Simulation summary

clean (101) face of TiO₂ in the anatase structure, In atom (bonded to 3 C, and to O of the surface) of intact adsorbed InMe3, coverage 0.86 per nm² | r²SCAN ΔSCF on r²SCAN+rVV10 geometries (remark: its lab check passed, but had no case like this; its calibration, in a metal, may not carry over) | BE(In 3d5/2) relative to E_vac of the surface prior to adsorption (single-line experimental calibration): 448.98 eV